First-principles data

DFT-r2SCAN gives the (001) surface of TiV2N [P4/nmm] (remark: on (001), O next to Ti, H to N and Ti) a DFT-r2SCAN reaction barrier for H2O dissociation from the adsorbed molecular precursor of 0.41 eV and a DFT-r2SCAN transition-state energy for bond cleavage in H2O of -0.184 eV. DFT-r2SCAN gives the (111) surface of TaWB [Cmcm] (remark: on (111), next to Ta) a DFT-r2SCAN reaction barrier for H2O dissociation from the adsorbed molecular precursor of 0.56 eV and a DFT-r2SCAN transition-state energy for bond cleavage in H2O of -0.444 eV. DFT-r2SCAN predicts that the (001) monoclinic Ni3Sn4 surface [C2/m] (remark: on (001), nearest to Ni and Sn) has a DFT-r2SCAN reaction barrier for H2O dissociation from the adsorbed molecular precursor of 0.63 eV, a dissociative adsorption barrier of gas-phase H2O (r2SCAN) of 0.26 eV, a r2SCAN dissociative adsorption energy of H2O (adjacent fragments) of -0.30 eV and a DFT-r2SCAN transition-state energy for bond cleavage in H2O of 0.265 eV. DFT-r2SCAN predicts that the (0001) hexagonal ZrAuZn surface [P63/mmc] (remark: on (0001), O next to Zr, H to Au and Zr) has a DFT-r2SCAN reaction barrier for H2O dissociation from the adsorbed molecular precursor of 0.48 eV, a DFT-r2SCAN transition-state energy for bond cleavage in H2O of -0.557 eV and a r2SCAN dissociative adsorption energy of H2O (adjacent fragments) of -1.47 eV. DFT-r2SCAN gives the (110) bcc W surface (remark: on (110)) a DFT-r2SCAN reaction barrier for H2O dissociation from the adsorbed molecular precursor of 0.48 eV, a DFT-r2SCAN transition-state energy for bond cleavage in H2O of -0.153 eV and a r2SCAN dissociative adsorption energy of H2O (adjacent fragments) of -1.97 eV. DFT-r2SCAN predicts that the (01-12) rhombohedral Ta5Ga2C3 surface [R-3m] (remark: on (01−12), O next to Ta, H to Ga and Ta) has a DFT-r2SCAN reaction barrier for H2O dissociation from the adsorbed molecular precursor of 0.49 eV, a r2SCAN dissociative adsorption energy of H2O (adjacent fragments) of -1.71 eV and a DFT-r2SCAN transition-state energy for bond cleavage in H2O of -0.341 eV. DFT-r2SCAN gives the (103) orthorhombic HfTi2N3 surface [Immm] (remark: on (103), O next to Hf, H to Hf and N) a DFT-r2SCAN reaction barrier for H2O dissociation from the adsorbed molecular precursor of 0.18 eV and a DFT-r2SCAN transition-state energy for bond cleavage in H2O of -0.57 eV. DFT-r2SCAN gives the (112) surface of TiPd5Si [P4/mmm] (remark: on (112), O next to Ti, H to Pd and Ti) a DFT-r2SCAN reaction barrier for H2O dissociation from the adsorbed molecular precursor of 0.39 eV and a DFT-r2SCAN transition-state energy for bond cleavage in H2O of -0.547 eV.